Calculated properties

HSE06 ΔSCF on r2SCAN+rVV10 geometries predicts that a surface O atom (bonded to H and Si, and to Sn of the adsorbate; 3.3 Å below the adsorbate-free surface's top heavy atom) beside intact adsorbed SnCl4 on (101)-oriented α-cristobalite SiO2 with surface concentrations of 2.4 × 10¹⁴ OSi(CH3)3/cm² and 2.4 × 10¹⁴ OH/cm² (adsorbed at an areal density of 0.61/nm²) (remark: its lab check passed, but had no case like this; one of several forms of this termination) has a BE(O 1s) relative to E_vac of the surface prior to adsorption (single-line experimental calibration) of 538.42 eV and an oxygen 1s core-electron binding energy shift (ΔCEBE) from the same level in the substrate of 1.19 eV. PBEsol ΔSCF on r2SCAN+rVV10 geometries gives a surface O atom (bonded to H and Zn, and to Cl of the adsorbate; 0.6 Å above the adsorbate-free surface's top heavy atom) beside intact adsorbed Cl2 on hydroxylated wurtzite ZnO(0001), with 5.6 bridging OH per nm² (coverage 0.92 per nm²) (remark: its lab check passed, but had no case like this; the slab has an unscreened polarization field; partly dissociated, with a bond stretched by over 18%; the slab's own field lowers the top's lines by roughly 0.2 eV against the substrate's; at best metastable, as a reacted form is lower; a bond of the surface opens; less sure, as electrons probably drifted into a level that the hole pulls down) a BE(O 1s) relative to E_vac of the surface prior to adsorption (single-line experimental calibration) of 535.61 eV and an oxygen 1s core-electron binding energy shift (ΔCEBE) from the same level in the substrate of 2.08 eV. r2SCAN ΔSCF on r2SCAN+rVV10 geometries predicts that a surface O atom (bonded to H and 2 La; accepting an H bond from O; 0.2 Å above the adsorbate-free surface's top heavy atom) beside the adsorbed product of the step O-Ta(NMe2)4* + H2O → O-Ta(NMe2)3(OH)* + HNMe2 (earlier: Ta(NMe2)5 binds at O-H and loses NMe2 as HNMe2) on hydroxylated hexagonal La2O3(0001), with 10.0 OH per nm² (coverage 0.83 per nm²) (remark: its lab check passed, but had no case like this; one of several forms of this termination; the surface is metastable, as it has a lower form; the product may have lower forms; a little less sure, as it converged slowly) has a BE(O 1s) relative to E_vac of the surface prior to adsorption (single-line experimental calibration) of 534.44 eV. r2SCAN ΔSCF on r2SCAN+rVV10 geometries gives an O atom (in a molecule with no bond to the surface; bonded to C and Ir; one of 6 alike) of intact adsorbed Ir(acac)3 on hydroxylated α-Al2O3(0001) surface with 15.3 bridging OH groups per nm² (adsorbed at an areal density of 0.73/nm²) (remark: its lab check passed, but had no case like this) a BE(O 1s) relative to E_vac of the surface prior to adsorption (single-line experimental calibration) of 536.51 eV, an oxygen 1s core-electron binding energy shift (ΔCEBE) from the same level in the substrate of 2.27 eV, an initial-state component of the O 1s binding energy shift with respect to the substrate line of 2.49 eV and a final-state component of the O 1s CLS (referenced to the substrate line) of -0.22 eV. r2SCAN ΔSCF on r2SCAN+rVV10 geometries gives a surface O atom (bonded to 2 Hf, and to In of the adsorbate; level with the adsorbate-free surface's top heavy atom) beside intact adsorbed InMe3 on bare monoclinic-phase HfO2 (001) substrate (adsorbed at an areal density of 0.95/nm²) (remark: its lab check passed, but had no case like this; the surface is metastable, as it has a lower form) a BE(O 1s) relative to E_vac of the surface prior to adsorption (single-line experimental calibration) of 535.53 eV, an oxygen 1s core-electron binding energy shift (ΔCEBE) from the same level in the substrate of -0.51 eV, an initial-state component of the O 1s binding energy shift with respect to the substrate line of -0.46 eV and a final-state component of the O 1s CLS (referenced to the substrate line) of -0.05 eV. PBEsol ΔSCF on r2SCAN+rVV10 geometries gives an O atom (in O2; bonded to O, and to N of the surface) of reacted O2 (split into O (on N) and O (on Si)) on a-Si3N4 whose surface holds 4.3 F and 4.3 NH per nm² (adsorbed at an areal density of 0.86/nm²) (remark: its lab check passed, but had no case like this; one small patch, and a learned potential made the glass; the surface is metastable, as it has a lower form; other products may be lower; less sure, as electrons probably drifted into a level that the hole pulls down) a BE(O 1s) relative to E_vac of the surface prior to adsorption (single-line experimental calibration) of 538.75 eV. PBEsol ΔSCF on r2SCAN+rVV10 geometries gives an O atom (bonded to C, and to Ti of the surface) of intact adsorbed CF3COOH on bare (101) surface of anatase TiO2 (adsorbed at an areal density of 0.86/nm²) (remark: its lab check passed, but had no case like this) a BE(O 1s) relative to E_vac of the surface prior to adsorption (single-line experimental calibration) of 538.20 eV and an oxygen 1s core-electron binding energy shift (ΔCEBE) from the same level in the substrate of 2.53 eV. PBEsol ΔSCF on r2SCAN+rVV10 geometries gives an O atom (in C2H6InO3; bonded to H and O; donating an H bond to O) of the adsorbed product of the step O-InMe2* + O3 → O-InMe(CH2-OOOH)* (earlier: InMe3 binds at O-H and loses Me as CH4) on surface-hydroxylated bixbyite-structured In2O3(111) bearing 3.4 bridge-bonded OH per nm² (adsorbed at an areal density of 0.56/nm²) (remark: its lab check passed, but had no case like this; the product may have lower forms; less sure, as electrons probably drifted into a level that the hole pulls down) a BE(O 1s) relative to E_vac of the surface prior to adsorption (single-line experimental calibration) of 537.45 eV and an oxygen 1s core-electron binding energy shift (ΔCEBE) from the same level in the substrate of 3.39 eV.